Calculated properties

With r2SCAN ΔSCF on r2SCAN+rVV10 geometries, we obtain for a C atom (bonded to O, and to Si of the surface) of intact adsorbed CO on clean p(2×2)-reconstructed Si0.5Ge0.5(100) surface with asymmetric dimers (adsorbate coverage of 0.82 per nm²) (remark: not checked against measurements; one random arrangement of the alloy; less sure, as electrons probably drifted into a level that the hole pulls down) a core-level C 1s binding-energy shift (relative to C bonded to O in gaseous CO) of -4.76 eV and a final-state (screening) part of the C 1s shift (relative to C bonded to O in gaseous CO) of -6.24 eV.
With r2SCAN ΔSCF on r2SCAN+rVV10 geometries, we obtain for a C atom (bonded to H and 2 C, and to Ta of the surface; C-C 1.49 Å, C-surface Ta 2.29 Å; one of 2 alike) of intact adsorbed benzene on TaN(100) (cubic, clean, distorted) (adsorbate coverage of 0.65 per nm²) (remark: its lab check passed, but had no case like this; the thin slab distorts; the surface is metastable, as it has a lower form; the slab is probably too thin, so it may be 0.4 eV off) a core-level C 1s binding energy (from the Fermi level, calibrated to one measured line) of 284.19 eV.
Calculations on an O atom (bonded to 2 Ga and 1 Zn at 1.81 to 1.96 Å) in amorphous In-Ga-Zn-O (In:Ga:Zn = 1:4:1) (quenched structure 5, no defects) with r2SCAN with semicore states (remark: such values missed their lab check; a learned potential made the glass) yield a quadrupole coupling C_Q of ¹⁷O of 6.16 MHz.
With r2SCAN, we obtain for a Ga atom (neighbours O at 1.78, 1.79 and 1.89 Å; nearest metal Zn at 2.73 Å; 1.83 Å from the defect) at an O vacancy with one H 3.8 Å away (charge 0; as H on metal; the missing O was bonded to 1 In and 2 Ga; the metals nearest to the vacant site are In at 1.5 Å, Ga at 1.8 Å, Zn at 2.3 Å, Ga at 2.8 Å and Zn at 3.7 Å) in amorphous In-Ga-Zn-O (In:Ga:Zn = 1:2:1) (remark: not checked against measurements; a learned potential made the glass; this method's Ga and In couplings were 30 to 70% too small in two measured radicals; the isotropic part lacks core polarization; this form is never the stable one in HSE06) an isotropic ⁶⁹Ga hyperfine coupling of 442 MHz, a principal ⁶⁹Ga hyperfine value (smallest in size) of 392 MHz, a principal ⁶⁹Ga hyperfine value (middle in size) of 398 MHz and a principal ⁶⁹Ga hyperfine value (largest in size) of 535 MHz.
With PBEsol ΔSCF on r2SCAN+rVV10 geometries, we obtain for a C atom (bonded to H and 2 C, and to Al and Ru of the surface; one of 2 alike) of intact adsorbed (benzene)(1,3-cyclohexadiene)ruthenium on bare RuAl(110) (coverage 1.00 per nm²) (remark: not checked against measurements; partly dissociated, with a bond stretched by over 18%; at best metastable, as a reacted form is lower) a core-level C 1s binding-energy shift (relative to C bonded to H, 2 C and Ru in gaseous Ru(C6H6)(chd), a mean over 6 such atoms, after adding the adsorbate-free surface's work function) of -0.95 eV.
Calculations on a defect pair of a substitutional gallium impurity at the germanium site and a substitutional gallium impurity at the germanium site (Ga(Ge)–Ga(Ge)) in rutile germania (space group P4_2/mnm) (charge 0, spin 1, about Cs symmetry, nucleus: Ga with 6 O at 1.89 to 2.06 Å, part of the defect, 2.06 Å from the atom with the most spin) with HSE06 (remark: the isotropic part lacks core polarization) yield a principal ⁶⁹Ga hyperfine value (smallest in size) of -18.7 MHz, a principal ⁶⁹Ga hyperfine value (middle in size) of -19.2 MHz and a principal ⁶⁹Ga hyperfine value (largest in size) of -19.3 MHz.
With rev-vdW-DF2, we obtain for the band of the Si-H stretch of SiH bonded to Ge and two Si (one mode per cell) at the reacting site after the step SiH2* → SiH* + H* (bridging neighbouring atoms of two dimers in one row (Ge and Ge)) on otherwise clean Si(001)-2×1 (2.4 nm² cell) (remark: the product may have lower forms) a mean length of the stretching bonds of 1.506 Å.
Calculations on B on O's site in B-Ta2O5 (space group C2/c) (on the 8f site with 2 Ta neighbours at a mean 1.92 Å) with DD-RSH-CAM (remark: a charge may not be stable) yield a transition level above valence band (-1/-2) of 4.89 eV, a transition level below conduction band (-1/-2) of 0.75 eV, a transition level above valence band (-2/-3) of 5.37 eV and a transition level below conduction band (-2/-3) of 0.27 eV.
With HSE06 on r2SCAN+rVV10 geometries, we obtain for calcium and germanium co-doped GaN, hexagonal BN-like polymorph with planarity enforced, 4.17% and 4.17% of cation sites respectively (unstressed, disorder represented by a single Ga44Ca2Ge2N48 quasirandom cell) (remark: this method missed its lab check) a calculated band gap (counting any defect levels) of 2.55 eV.
Calculations on an O atom (bonded to 3 Al at 1.74 to 1.92 Å; 2.2 Å from the defect's centre; 5.0 Å into the amorphous Al2O3 from the interface at the Si face (0001) of 4H-SiC) at an O vacancy (charge +2; 5.3 Å into the amorphous Al2O3 from the interface at the C face (000-1) of 4H-SiC) in a stack of Al2O3 layer on the 4H-SiC(0001) surface with r2SCAN ΔSCF on HSE06 geometries (remark: atoms' shifts narrowly missed their lab check; one small model of the interface; includes a wider rearrangement of the stack; not converged with the cell's size) yield a core-level O 1s binding-energy shift (relative to the mean line inside the amorphous Al2O3 without the defect) of 0.99 eV.
With r2SCAN, we obtain for an O atom (bonded to 2 In and 1 Ga; to 1 In and 2 Ga without the defect; 2.52 Å from the defect) at interstitial H (charge -1; as H on metal; nearest metals Ga at 1.6 Å, In at 2.3 Å, In at 3.0 Å, Ga at 3.4 Å and In at 3.5 Å) in amorphous In-Ga oxide (In:Ga = 3:1) (remark: not checked against measurements; a learned potential made the glass; usually not the lowest form at this charge; includes a lasting rearrangement of the glass; without the cell's charged background, about 0.2 eV higher per unit of positive charge; with the core hole its sign may differ) an initial-state O 1s binding-energy shift (relative to its element's mean in the defect-free film) of -0.25 eV and an initial-state O 1s binding-energy shift (relative to the same atom without the defect) of -0.39 eV.
With B3LYP-D4/C-PCM, we obtain for the second transition structure in the aqueous cleavage of the W-O bond of WO2(OH)-OWO2OH (a cluster model of WO3) by HF2⁻ in the presence of NH4⁺ (3 further explicit waters, etchant at 1 mol/L, its parts already together, a path on which the metal first binds the new group; at this point: W-F forms and H transfer) a magnitude of the imaginary frequency of 246 cm-1 and a W-F distance (forming bond) of 2.415 Å.
With PBEsol, we obtain for randomly distributed substitutional Re on Mo sites in cubic molybdenum (space group Im-3m) (defect-to-lattice-site ratio 6.0:100) a typical distance from Re to the nearest Re of 3.18 Å, a typical distance from Re to the nearest Mo of 2.69 Å and a typical distance from Mo to the nearest Mo of 2.69 Å.
With HSE06, we obtain for F on O's site next to Mg on Hf's site in HfZrO4 (space group Pc) (polar orthorhombic phase, Hf and Zr in alternate (001) planes, charge 0, spin 1/2, on the O site with 1 Hf and 2 Zr at a mean 2.11 Å, about C1 symmetry, nucleus: O with 1 Hf at 2.00 Å, 1 Zr at 2.10 Å and 1 Mg at 2.16 Å, 2.63 Å from the atom with the most spin) (remark: this charge is never the stable one) a principal ¹⁷O hyperfine value (smallest in size) of -1.37 MHz, a principal ¹⁷O hyperfine value (middle in size) of -1.64 MHz, a principal ¹⁷O hyperfine value (largest in size) of -26.6 MHz and a core-polarization part of the isotropic ¹⁷O hyperfine coupling of 6.86 MHz.
Calculations on the recoil ejection of Al from the surface of initially bare Al(111), then modified (added O: 1.2 per nm²) (kick along the outward normal to the Al atom, which has 9 Al-Al and 1 Al-O bonds to the surface and lies 0.76 Å below the highest atom, 0.83 nm² cell at 0 K) with PBEsol on r2SCAN geometries (remark: the same calculation in r2SCAN missed its lab check on differences between elements' cohesive energies) yield a frozen-atom removal energy (to take neutral Al far away with every atom frozen) of 5.10 eV.
Calculations on the dissociation of adsorbed H2O2 into 2 adsorbed OH on Rh(111) at a Cp precoverage of 1.9 nm⁻² (slab cell with a surface area of 1.57 nm²) with optB88-vdW//rev-vdW-DF2 (remark: the same calculation in rev-vdW-DF2 missed its lab check on clean surfaces' barriers; any barrier to entering the layer is left out) yield an energy of the transition state relative to the gas-phase reactant of -0.76 eV.
With TASK on r2SCAN geometries, we obtain for the F-43m GaSb host with tin incorporated at 1.56% of the gallium lattice positions (2.7×10²⁰ cm⁻³) (ordered neutral dopants, r2SCAN+rVV10 lattice parameters of the pristine host, spin-orbit coupling neglected) (remark: not checked against measurements; the sampled k-points may miss some valleys) a Fermi level above the conduction band edge of 0.445 eV.
With LAK ΔSCF on r2SCAN geometries, we obtain for an O atom (neighbours Ga at 1.85 Å (which has 4 O), Ga at 1.93 Å (3 O), Zn at 2.08 Å (4 O); 3.7 Å from the defect) at an O vacancy holding one H (charge -1; as H on metal; the missing O was bonded to 2 Ga and 1 Zn; nearest metals Ga at 1.8 Å, Ga at 1.9 Å, Ga at 3.1 Å, Ga at 3.1 Å and Zn at 3.3 Å) in a-Ga-Zn-O (cation ratio Ga:Zn = 2:1) (remark: not checked against measurements; a learned potential made the glass; metals trap two of the electrons; without the cell's charged background, about 0.2 eV higher per unit of positive charge) a core-level O 1s binding-energy shift (relative to its element's mean in the defect-free film) of 0.05 eV.
Calculations on the oxidative reaction of H2SO5 with the Si–H bond of the silicon model cluster Si(SiH3)2(OH)–H in aqueous medium (multi-step oxidation pathway, 3 extra explicit waters, 1 mol L⁻¹ pre-associated etchant) with PBE0-D3(BJ)/SMD//B3LYP-D4 (remark: this method missed its lab check) yield a Gibbs energy barrier at 25 °C (largest rise from the reactants or any minimum reached first) of 104.1 kJ/mol and a log10 of the Eyring rate per bond in s⁻¹ (25 °C, 1 mol/L of preassociated etchant) of -5.4.
With LAK on r2SCAN geometries, we obtain for an O atom (bonded to 2 In, 1 Ga and 1 Zn; 3.97 Å from the defect) at interstitial H (charge -1; as a hydroxyl; nearest metals Ga at 2.4 Å, In at 2.5 Å, In at 2.8 Å, In at 3.0 Å and In at 3.6 Å) in amorphous In-Ga-Zn-O (In:Ga:Zn = 3:2:1) (remark: such values missed their lab check; a learned potential made the glass; it may ionize in a larger cell; metals trap two of the electrons, and in HSE06 such forms are almost never as stable as charge +1) a quadrupole coupling C_Q of ¹⁷O of -3.20 MHz.
Calculations on a defect pair of a substitutional phosphorus impurity at the silicon site and a substitutional nitrogen impurity at the oxygen site (P(Si)–N(O)) in zircon-type hafnium orthosilicate (charge -1, spin 1/2, about C1 symmetry, nucleus: N with 1 P at 1.56 Å and 2 Hf at 2.10 to 2.20 Å, part of the defect, 4.35 Å from the atom with the most spin) with DD-PBE0 on HSE06 geometries (remark: this charge is never the stable one) yield an isotropic ¹⁴N hyperfine coupling a of 0.89 MHz, an axial ¹⁴N hyperfine coupling b (A∥ = a + 2b) of 0.08 MHz, a quadrupole coupling eQVzz/h of ¹⁴N of 1.58 MHz and a net spin on the atom (in its Voronoi cell) of 0.001 electrons.
Calculations on an O atom (bonded to 1 In and 3 Zn; 3.51 Å from the defect) at an O vacancy (charge +2; the missing O was bonded to 2 In and 2 Zn; nearest metals Zn at 2.1 Å, In at 2.4 Å, Zn at 2.5 Å, In at 2.7 Å and In at 3.2 Å) in a-In-Zn-O (cation ratio In:Zn = 2:1) with r2SCAN (remark: such values missed their lab check; a learned potential made the glass; the sign means little, as η is near 1) yield a quadrupole coupling C_Q of ¹⁷O of -2.27 MHz and a field-gradient asymmetry η of 0.90.
Calculations on a defect pair of the aluminum vacancy and a substitutional nitrogen impurity at the oxygen site (V(Al)–N(O)) in θ-aluminum oxide (charge +1, spin 1/2, on the Al site with 4 O at a mean 1.77 Å and the O site with 3 Al at a mean 1.83 Å, about C1 symmetry, nucleus: N with 1 O at 1.20 Å, part of the defect and with the most spin) with DD-PBE0 on HSE06 geometries yield an isotropic ¹⁴N hyperfine coupling a of 21.0 MHz, an axial ¹⁴N hyperfine coupling b (A∥ = a + 2b) of 45.6 MHz, a quadrupole coupling eQVzz/h of ¹⁴N of 7.26 MHz and a net spin on the atom (in its Voronoi cell) of 0.742 electrons.
With transition-state theory on r2SCAN+rVV10, we obtain for a single Cr atom adsorbed on W(100) (remark: this method missed its lab check on barriers; functionals disagree on its spin; the slab's magnetism may be an artefact; the prefactor is assumed, and may be tenfold off) a rate per path of exchange with a surface atom (25 °C) of 1e-16 s⁻¹, a rate per path of exchange with a surface atom (100 °C) of 5.9e-11 s⁻¹, a rate per path of exchange with a surface atom (250 °C) of 0.00022 s⁻¹ and a rate per path of exchange with a surface atom (400 °C) of 0.97 s⁻¹.